At the r2SCAN+rVV10 level, a top Ga atom (originally bonded to 5 F) carrying 3 Me2amd (the surface has 3 F fewer; Me2amd = N,N'-dimethylacetamidinate) on fivefold-coordinated site on GaF3(01-12) (surface area of 2.01 nm² per cell) (remark: a state may be metastable) shows a Bader charge of the Ga atom of 2.00 e, a total Bader charge of the ligands of -1.40 e, an outward displacement of the Ga atom of 1.72 Å, a length of the Ga atom's shortest bond to the surface of 1.97 Å and a number of the Ga atom's remaining bonds to the surface of 3.